CsNaCdTe2 (I-4m2) by GGA-PBEsol => hole conductivity effective mass (directional harmonic mean) 0.338 m_0, GH 10.33 GPa, Young's modulus (Voigt–Reuss–Hill average) 26.06 GPa, elastic stiffness constant C11 38.36 GPa, elastic stiffness constant C12 10.31 GPa
2H-YCuO2 (P63/mmc), -1.6% uniaxial strain along [0001] by GGA-PBEsol => strain-induced change in total energy 2.614 meV atom⁻¹, uniaxial stress (tension positive) -3.436 GPa
anti-CdI2-type Ti2O (P-3m1), +1% uniaxial strain along [1-100] by r²SCAN => lowest q = 0 optical phonon frequency ν_opt (minus sign if imaginary) 167.9 cm⁻¹
In2GaP2Sb (P3m1) by GGA-PBEsol => K0 58 GPa
ScPtCuIn (F-43m) by BEEF-vdW => atomic volume 18 A^3/atom
ScAgTe2 (R3m) by r²SCAN => formation energy per atom -0.9 eV per atom
MgHg2ZnTe4 (P3m1), +2.25% shear strain between [11-20] and [0001] by GW (G0W0@r2SCAN) => theoretical electronic band gap 0.8 eV
Hf2ZrVN2 (Pm) by SevenNet-l3i5 (machine-learned potential) => lowest q = 0 optical phonon frequency ν_opt (minus sign if imaginary) 49.61 cm⁻¹
rhombohedral GeTe, +3% uniaxial strain along [11-20], other dimensions held by r²SCAN => theoretical electronic band gap 0.5 eV [experiment: unstrained GeTe (R3m): optical gap 0.8 eV (crystalline, approximate absorption edge, probably Burstein-shifted above the true gap)]
ScPt2Ni (P4/mmm) by r²SCAN => calculated density 13.90 g/cm³, average nearest-neighbor distance 2.737 Å, lattice parameter a 3.940 Å, c-axis lattice parameter 3.801 Å, ⟨d⟩ from the Sc site to its 12 NNs 2.754 Å
La3AlS (Pm-3m) by MACE-MPA-0 (machine-learned potential) => K0 51 GPa
SrZn2PtGe (I4mm) by HSE => formation energy per atom -0.6 eV per atom
InGaAl2P4 (I-4) by B1WC => theoretical electronic band gap 2.4 eV
Ba2AlTaO6 (P4/mmm) by GGA-PBEsol => static dielectric constant κ 41
SrMgAu2 (P4/mmm) by AM05 => electronic density of states near the Fermi level (within about 0.2 eV) 0.447 states/eV per atom
Sc3Zr3Ru3Cu2Pt (Imm2) by r²SCAN => speed of sound (longitudinal, polycrystalline) 5.035 km/s, transverse acoustic velocity vT in polycrystalline form 2.346 km/s, θD from elastic constants 305.0 K
Mg2Hg2ZnTe5 (R3m) by HLE17 => hole conductivity effective mass (directional harmonic mean) 0.224 m_0
HfZrPt2S6Se2 (Cm) by revTPSS => hole conductivity effective mass (directional harmonic mean) 1.129 m_0
ScSbS2 (P1) by rev-vdW-DF2 => theoretical electronic band gap 0.7 eV
wolframite-type ScTaO4, +1.5% biaxial strain in the (010) plane by HSE12s => theoretical smallest direct gap 6.029 eV, strain-induced change in total energy 5.776 meV atom⁻¹, mean in-plane stress (negative in compression) 5.325 GPa
Cu2HgZrSe2Te2 (Fmm2), +2% biaxial strain in the (100) plane by PET-OMat-S (machine-learned potential) => atomic volume 28 A^3/atom
TiSiO4 (I-4m2), on the lattice of TiGeO4 by mBEEF => theoretical smallest direct gap 2.630 eV
CsRbInGaO4 (I-4), at 3 GPa by r²SCAN => atomic volume 18 A^3/atom
AgAu2TeSe3Br (Cm) by GGA-PBEsol (remark: doubtful) => ε∞ (isotropic average) 13.89, polarization-averaged long-wavelength refractive index 3.727
MgCdCu2 (I4/mmm), on the lattice of MgAgCu2 by SG4 => theoretical electronic band gap 0.0 eV
D022 TaAl3 by optB86b-vdW (remark: without LO-TO splitting) => highest optical phonon frequency at Γ 353 cm⁻¹
Rh3Cu6In2Sn (C2/m) by vdW-DF-cx (remark: doubtful: it includes the strain energy of another functional's geometry) => mixing energy relative to RhCu2In and RhCu2Sn in the P4/mmm structure -8.535 meV atom⁻¹
Al6Si5 (R-3c) by MACE-MPA-0 (machine-learned potential) => lowest q = 0 optical phonon frequency ν_opt (minus sign if imaginary) 65.48 cm⁻¹
InSiTe3 (P-31m) by LDA => atomic volume 29 A^3/atom
paratellurite (TeO2), +2.4% uniaxial strain along [100], other dimensions held by GGA-PBEsol => static dielectric constant κ 26 [experiment: unstrained TeO2 (P41212): static permittivity 23.44 (single crystal)]
MgZn5Te6 (P3m1) by r²SCAN => lattice parameter a 4.356 Å, c-axis lattice parameter 21.48 Å, calculated density 5.256 g/cm³, average nearest-neighbor distance 2.657 Å
Au2CdSiS4 (Pmn2_1) by r2SCAN+SOC => theoretical smallest direct gap 2.009 eV